Computed values

r2SCAN gives Mn3FeNi6 in C2/m a net spin moment of 0.94 Bohr magnetons per atom.
r2SCAN gives Ba2YBiO6 in R-3 a net spin moment of 0.00 Bohr magnetons per atom.
r²SCAN+rVV10 predicts that InGeSiAs in Pmn21 has a net spin moment of 0.00 Bohr magnetons per atom.
r2SCAN predicts that TiCu2H3 in P4/nmm has a net spin moment of 0.00 Bohr magnetons per atom.
r2SCAN predicts that La3AlCrS7 in P6_3 has a net spin moment of 0.00 Bohr magnetons per atom.
HSE06 gives WO3 in Pbcm a net spin moment of 0.00 Bohr magnetons per atom.
r2SCAN predicts that Zr3N2 in Immm has a net spin moment of 0.00 Bohr magnetons per atom.
r2SCAN gives BaIr2Sn2 in P4/nmm a net spin moment of 0.00 Bohr magnetons per atom.
r2SCAN gives Zr2CoNiGeSb in R3m a net spin moment of 0.00 Bohr magnetons per atom.
HSE06 predicts that PbSc2Se4 in P2/m has a net spin moment of 0.00 Bohr magnetons per atom.
r²SCAN+rVV10 predicts that Pt7Hf6SnS28 in R-3 has a net spin moment of 0.00 Bohr magnetons per atom.
r2SCAN gives NaMg2AlSe4 in Pmn2_1 a net spin moment of 0.00 Bohr magnetons per atom.
PBEsol gives RuIr2ZnGa2Ge2 in Pnn2 a net spin moment of 0.00 Bohr magnetons per atom.
r2SCAN gives HfTaSi in Fmmm a net spin moment of 0.00 Bohr magnetons per atom.
r2SCAN predicts that Co3Ge4Si3 in Im-3m has a net spin moment of 0.00 Bohr magnetons per atom.
r²SCAN+rVV10 predicts that ordered Ga0.2Al0.8As in Cmc2_1 has a net spin moment of 0.00 Bohr magnetons per atom.